RPBE//rev-vdW-DF2 gives the reaction Mo((CH3)3CN)2(N(CH3)2)2* → Mo((CH3)3CN)2(N(CH3)2)* + N(CH3)2* on Mo(321) precovered with 1.8 (CH3)3CN per nm² (1.67 nm² of surface per periodic cell) an energy of the transition state relative to the gas-phase reactant of 2.16 eV and an energy of the transition state less that on the clean surface, both relative to the gas of 2.34 eV.

rev-vdW-DF2 gives the reaction HCOOH* → HCO* + OH* on Ru(0001) precovered with 5.9 O per nm² (1.02 nm² cell) (remark: this method missed its lab check on clean surfaces' barriers; the barrier may be too high, as the path starts above the reactants' lowest state; any barrier to entering the layer is left out) an energy of the transition state relative to the gas-phase reactant of -0.16 eV.

rev-vdW-DF2 predicts that the reaction Co(iPr-dad)2* → Co(CH3CH(CH3)NCHCNCH(CH3)CH3)(iPr-dad)* + H* on Co/Si-terminated CoSi(100) precovered with 2.6 CH3 per nm² (1.56 nm² cell, iPr-dad: 1,4-diisopropyl-1,4-diazabutadiene) (remark: this method missed its lab check on clean surfaces' barriers; any barrier to entering the layer is left out) has an energy of the transition state relative to the gas-phase reactant of -1.06 eV.

RPBE//rev-vdW-DF2 predicts that the reaction CO2* → CO* + O* on Si-terminated Mo3Si(110) precovered with 17.0 O per nm² (1.35 nm² cell) (remark: the layer has a lower arrangement that the search missed; the surface itself rearranges; counts from the reactant's rearranged layer; the top may be too high, as its layer is in a higher form than the reactant's; the search may have missed a lower arrangement of the layer; may include a further rebuilding of the surface) has an energy of the transition state relative to the gas-phase reactant of 2.33 eV.

optB88-vdW//rev-vdW-DF2 predicts that the elementary step Al(CH3)3* ⟶ Al(CH3)2* + CH3* on RuAl(100) (Al termination) precovered with 11.2 CO/nm² (1.07 nm² of surface per periodic cell) (remark: the same calculation in rev-vdW-DF2 missed its lab check on clean surfaces' barriers; the surface itself rearranges; the layer rearranges into a higher form than its reference, and a lower one may exist; the path may rise further; only an estimate, as no saddle converged) has an energy of the transition state relative to the gas-phase reactant of 4.17 eV.

RPBE//rev-vdW-DF2 gives WO2Cl2* → WOCl2* + O* over Si-terminated tetragonal WSi2(112) in the presence of 4.8 CH3 per nm² (1.24 nm² of surface per periodic cell) (remark: the saddle has no imaginary mode on a rigid slab; the surface itself rearranges; the layer rearranges into a higher form than its reference, and a lower one may exist) an energy of the transition state relative to the gas-phase reactant of 1.41 eV and an energy of the transition state less that on the clean surface, both relative to the gas of 1.68 eV.

r2SCAN+rVV10//rev-vdW-DF2 predicts that the reaction SiH3N(C(CH3)(NCH(CH3)2))(CH(CH3)2)* → iPr-amd* + SiH3* on Ni/Si-terminated NiSi(010) (axes b < a < c) (iPr-amd: N,N'-diisopropylacetamidinate) (remark: the same calculation in rev-vdW-DF2 missed its lab check; the surface itself rearranges; the barrier may be too low, as DFT didn't follow the whole path) has an energy of the transition state relative to the gas-phase reactant of -1.65 eV.

optB88-vdW//rev-vdW-DF2 predicts that the reaction Al(N(CH3)2)3* → Al(N(CH3)2)2* + N(CH3)2* on Al/Sc-terminated Al3Sc(111) precovered with 3.4 N(CH3)2 per nm² (2.03 nm² cell) (remark: the same calculation in rev-vdW-DF2 missed its lab check on clean surfaces' barriers; the layer rearranges into a higher form than its reference, and a lower one may exist; any barrier to entering the layer is left out) has an energy of the transition state relative to the gas-phase reactant of -0.23 eV.

r2SCAN+rVV10//rev-vdW-DF2 gives the reaction Ir(CH2CHCHCH2)(Cp)* → Ir(cyclo[CCHCHCHCH])(CH2CHCHCH2)* + H* on Ir(111) precovered with 5.6 NH per nm² (1.61 nm² of surface per periodic cell) (remark: the same calculation in rev-vdW-DF2 missed its lab check on clean surfaces' barriers; the layer has a lower arrangement that the search missed; counts from the reactant's rearranged layer; the top may be too high, as its layer is in a higher form than the reactant's; the search may have missed a lower arrangement of the layer; any barrier to entering the layer is left out) an energy of the transition state relative to the gas-phase reactant of -0.57 eV.

optB88-vdW//rev-vdW-DF2 gives the surface reaction HCOOH* → HCOO* + H* on the (111) face of rhodium at an initial methylcyclopentadienyl (MeCp) coverage of 1.9 nm⁻² (1.57 nm² of surface per periodic cell) (remark: the same calculation in rev-vdW-DF2 missed its lab check on clean surfaces' barriers; any barrier to entering the layer is left out) an energy of the transition state relative to the gas-phase reactant of -0.50 eV.

optB88-vdW//rev-vdW-DF2 gives the SiH2Cl2* → SiH2Cl* + Cl* step on Si-terminated TaSi2(10-12) at a CH3O precoverage of 7.9 nm⁻² (1.53 nm² of surface per periodic cell) (remark: the same calculation in rev-vdW-DF2 missed its lab check on clean surfaces' barriers; the layer has a lower arrangement that the search missed; the saddle has no imaginary mode on a rigid slab; the surface itself rearranges; counts from the reactant's rearranged layer; the top may be too high, as its layer is in a higher form than the reactant's; the search may have missed a lower arrangement of the layer; may include a further rebuilding of the surface; a lower path, on which other bonds change too, may exist; the barrier may be too low, as DFT didn't follow the whole path) an energy of the transition state relative to the gas-phase reactant of 0.51 eV.

RPBE//rev-vdW-DF2 predicts that the reaction AlH2(iPr-amd)* → AlH2* + iPr-amd* on Al/Cu-terminated θ-CuAl2(101) (iPr-amd: N,N'-diisopropylacetamidinate) has an energy of the transition state relative to the gas-phase reactant of 1.37 eV.